BaSF [C2/m, monoclinic] by DFT (PBE) → net magnetic moment μ 0.00 μB/atom
RbCdSb [P4/nmm, tetragonal] by HSEsol → calculated smallest direct gap 0.14 eV, density 5.34 g/cm³, formation energy with respect to competing phases -110 meV per atom
CaBiO2Br [Cmcm, orthorhombic] by r²SCAN+rVV10 → cell volume per atom 19.4 Å³/atom
LiBiHf2S6 [C2/m] by r²SCAN+rVV10 → net magnetic moment μ 0.00 μB/atom
Cs2KScBr6 [Fm-3m, cubic] by DFT (r2SCAN) → r2SCAN electronic dielectric constant 2.95
BaCrO2 [P4/mmm, tetragonal] by r²SCAN+U → calculated smallest direct gap 1.11 eV
Sr5TeS4 [I4/mmm] by DFT (r2SCAN) → heat of formation -2.32 eV atom⁻¹
Li2NiCrO4 [Imma, orthorhombic] by DFT (r2SCAN) (remark: the magnetic order is undecided) → max. atomic moment 2.15 Bohr magnetons, magnetization 0.69 T, absolute DOS spin polarization at EF 100 %, energy gain of the FM state over the most stable alternative spin configuration 2 meV per magnetic atom
LiCaCoF6 [C2/c], element: Li by r²SCAN+U → energy above the convex hull with all lithium removed 6 meV per atom
Li2Cu2HfSe4 [P-42m, tetragonal] by DFT (PBE) → net magnetic moment μ 0.00 μB/atom
BaMnO2 [I-42d, tetragonal] by hybrid DFT (HSE06) → calculated smallest direct gap 3.52 eV
(HClO)(Cl2) [P2_1/c, monoclinic] by r²SCAN+D4 → net magnetic moment μ 0.00 μB/atom
Gd2Bi [P4/nmm, tetragonal] by DFT (r2SCAN) → heat of formation -0.77 eV atom⁻¹
3R-ZnIn2S4 by hybrid DFT (HSE06) → calculated band gap 1.04 eV [observed: band gap = 2.86 eV (300 K, direct, allowed, optical)]
KCo2F6 [P4_2/mmc, tetragonal] by r²SCAN+U → max. atomic moment 3.11 Bohr magnetons, magnetization 0.09 T, energy gain of the FM state over the most stable alternative spin configuration -110 meV per magnetic atom
Li2EuGeO4 [I-42m] by DFT (r2SCAN) → net magnetic moment μ 0.88 μB/atom